Si2GeO6 [Ima2] was studied in PBEsol (remark: doubtful: the cell and its end members may not have kept one structure), where its E_mix (ref. SiO2 and GeO2, both Ibam) equals 2.850 meV/atom.
ordered Si0.5Ge0.5O2 [C2] was studied in HSE06 (remark: doubtful: it includes the strain energy of another functional's geometry), where its E_mix (ref. SiO2 and GeO2, both Ibam) equals 6.642 meV/atom.